{"compound": "LuRhF6", "space_group": "R-3", "method": "DFT-PBEsol", "bulk modulus B [GPa]": 13}
{"compound": "Mg2CdSnTe4", "space_group": "P2/m", "method": "SevenNet-0 (machine-learned potential)", "bulk modulus B [GPa]": 47}
{"compound": "Ba2Zn3", "space_group": "Immm", "method": "DFT-PBEsol", "bulk modulus B [GPa]": 27}
{"compound": "RuPtRhAl3", "space_group": "Amm2", "method": "DFT-PBEsol", "bulk modulus B [GPa]": 180}
{"compound": "LiBaAs", "space_group": "P63/mmc", "method": "PET-OMat-S (machine-learned potential)", "bulk modulus B [GPa]": 36}
{"compound": "Ca3ZnO4", "space_group": "Cmmm", "method": "optB88-vdW", "bulk modulus B [GPa]": 124}
{"compound": "BaAlSiN3", "space_group": "P21", "method": "HSEsol", "bulk modulus B [GPa]": 173}
{"compound": "YInF6", "space_group": "Fm-3m", "method": "PET-MAD-S 1.6 (machine-learned potential)", "bulk modulus B [GPa]": 87}
{"compound": "SrPd2Au", "space_group": "R-3m", "method": "PET-OMAD-S (machine-learned potential)", "bulk modulus B [GPa]": 59}
{"compound": "Zr2CoAs4", "space_group": "P-4m2", "method": "DFT-PBEsol", "bulk modulus B [GPa]": 131}
{"compound": "HfZrSnTe6", "space_group": "P3m1", "method": "rVV10", "bulk modulus B [GPa]": 29}
{"compound": "ordered Li3Sb0.5As0.5", "space_group": "P4/nmm", "system": "2:2 superlattice", "method": "DFT-PBEsol", "bulk modulus B [GPa]": 37}
{"compound": "HfTaNbIr", "space_group": "F-43m", "method": "SevenNet-l3i5 (machine-learned potential)", "bulk modulus B [GPa]": 211}
{"compound": "Ni4ZnCuAl2", "space_group": "Cmmm", "method": "DFT-r2SCAN", "bulk modulus B [GPa]": 180}
{"compound": "Ti6CoSe2", "space_group": "P-62m", "method": "DFT-PBEsol", "bulk modulus B [GPa]": 150}
{"compound": "Sr5Ga", "space_group": "P4/mmm", "method": "MACE-MPA-0 (machine-learned potential)", "bulk modulus B [GPa]": 19}
{"compound": "ordered NaAgSe0.5Te0.5", "space_group": "P-6m2", "method": "DFT-PBEsol", "bulk modulus B [GPa]": 33}
{"compound": "SrMgZrPt2", "space_group": "I-4m2", "method": "DFT-HSE06", "bulk modulus B [GPa]": 87}
{"compound": "BaSnWO6", "space_group": "P312", "method": "DFT-HSE06", "bulk modulus B [GPa]": 90}
{"compound": "Ni2AuSn", "space_group": "I4/mmm", "method": "PET-OMat-S (machine-learned potential)", "bulk modulus B [GPa]": 145}
{"compound": "LaPdSi", "space_group": "I41md", "method": "DFT-HSE06", "bulk modulus B [GPa]": 99}
{"compound": "GaAl5As6", "space_group": "C222", "method": "PET-OMAD-S (machine-learned potential)", "bulk modulus B [GPa]": 67}
{"compound": "Mg3IrNi2In3", "space_group": "P-62m", "method": "DFT-PBEsol", "bulk modulus B [GPa]": 94}
{"compound": "CuAgB2Se4", "space_group": "P-1", "method": "PET-OMat-S (machine-learned potential)", "bulk modulus B [GPa]": 28}
{"compound": "Co4AlIn2Ge", "space_group": "Pmmm", "method": "PET-OMat-S (machine-learned potential)", "bulk modulus B [GPa]": 140}
{"compound": "CsLi2Sb", "space_group": "Amm2", "method": "DFT-PBEsol", "bulk modulus B [GPa]": 17}
{"compound": "Sr3ZnMg3Si2", "space_group": "P-62m", "method": "MACE-MPA-0 (machine-learned potential)", "bulk modulus B [GPa]": 41}
{"compound": "KBiSSe", "space_group": "R3m", "method": "PET-OMAD-S (machine-learned potential)", "bulk modulus B [GPa]": 36}
{"compound": "ScPdCu", "space_group": "I4mm", "method": "PET-MAD-S 1.6 (machine-learned potential)", "bulk modulus B [GPa]": 103}
{"compound": "D019 YMg3", "method": "DFT-PBEsol", "bulk modulus B [GPa]": 43}
{"compound": "Ba2Sr2CuPdO4Se2", "space_group": "I-4m2", "method": "MACE-MPA-0 (machine-learned potential)", "bulk modulus B [GPa]": 54}
{"compound": "InGaAlAs3", "space_group": "C2221", "method": "MACE-MPA-0 (machine-learned potential)", "bulk modulus B [GPa]": 62}